DFT results

r²SCAN+rVV10 predicts that barium hexafluorosilicate (11-20) with a silver(110) overlayer (remark: this method failed a lab check: work of separation) has a work of separation W_sep of 0.376 J/m2.
r²SCAN+rVV10 gives R-3m PtTe(0001) on P-4m2 Ga2AsP(100) [zincblende (110)] (remark: this method failed a lab check: work of separation) a work of separation W_sep of 0.336 J/m2.